Calculated properties

Q: What does B3LYP-D4/C-PCM with 12 explicit outer waters give for the aqueous [TaF(OH)5]⁻ ion (oct., spin mult. 1)?
A: The mean bond length ⟨Ta–F⟩ is 1.977 angstrom, the average Ta–O distance to the hydroxo ligands is 1.997 angstrom, the hydrogen-bond number NHB (donor: solute, acceptor: outer waters) is 5 and the number of HOH···solute hydrogen bonds from the outer waters is 7.